Computed values

Compound & Symmetry & System & Functional & Remark & Result \\
\hline
β-Ga2O3 & C2/m & Li on Ga's site next to Si on Ga's site, charge +1, spin 1, on the Ga site with 4 O at a mean 1.84 Å and the Ga site with 4 O at a mean 1.84 Å, about C1 symmetry & DD-PBE0 on HSE06 geometries & - & N↑ − N↓ summed over all Ga atoms -0.04 electrons; N↑ − N↓ summed over all Li atoms 0.00 electrons; N↑ − N↓ summed over all O atoms 2.04 electrons; N↑ − N↓ summed over all Si atoms 0.00 electrons \\
rutile germanium dioxide & - & gallium atom occupying a germanium lattice site complexed with a gallium atom occupying a germanium lattice site, q = 0, S = 1, approx. Cs point group & DFT-HSE06 & - & N↑ − N↓ summed over all Ga atoms -0.02 electrons; N↑ − N↓ summed over all Ge atoms -0.03 electrons; N↑ − N↓ summed over all O atoms 2.05 electrons \\
bixbyite In2O3 & Ia-3 & Ga on In's site next to interstitial O, charge +1, spin 1/2, on the In site with 6 O at a mean 2.19 Å, about C1 symmetry & PBEsol on HSE06 geometries & - & N↑ − N↓ summed over all Ga atoms 0.00 electrons; N↑ − N↓ summed over all In atoms 0.01 electrons; N↑ − N↓ summed over all O atoms 1.00 electrons \\
gallium nitride (GaN) & - & sulfur atom occupying a nitrogen lattice site complexed with a manganese atom occupying a gallium lattice site, q = +1, S = 2, approx. Cs point group & PBEsol on HSE06 geometries & - & N↑ − N↓ summed over all Ga atoms 0.15 electrons; N↑ − N↓ summed over all Mn atoms 3.48 electrons; N↑ − N↓ summed over all N atoms 0.28 electrons; N↑ − N↓ summed over all S atoms 0.09 electrons \\
HZO (HfZrO$_4$) & Pc, no. 7 & gallium atom occupying a hafnium lattice site complexed with a gallium atom occupying a hafnium lattice site, ferroelectric orthorhombic phase with alternating (001) planes of Hf and Zr, q = -1, S = 1/2, near-C1 symmetry & DD-PBE0 on HSE06 geometries & this charge is never the stable one & N↑ − N↓ summed over all Ga atoms -0.01 electrons; N↑ − N↓ summed over all Hf atoms 0.00 electrons; N↑ − N↓ summed over all O atoms 1.02 electrons; N↑ − N↓ summed over all Zr atoms -0.01 electrons \\
gallium phosphide (GaP) & - & silicon atom occupying a phosphorus lattice site, charge state 0, total spin 1/2, point group approx. Cs & PBEsol on HSE06 geometries & probably depends on the cell's size; sensitive to the k-mesh & N↑ − N↓ summed over all Ga atoms 0.20 electrons; N↑ − N↓ summed over all P atoms 0.68 electrons; N↑ − N↓ summed over all Si atoms 0.13 electrons \\